Calculated properties

When hole transport in Cs2TlBiF6 (space group Fm-3m, No. 225) is calculated with r2SCAN with spin–orbit coupling, the thermopower at 900 K for a doping level of 1e+18 cm⁻³ is 521 μV K⁻¹, the thermopower at 900 K for a doping level of 1e+19 cm⁻³ is 325 μV K⁻¹ and the thermopower at 900 K for a doping level of 1e+20 cm⁻³ is 149 μV K⁻¹.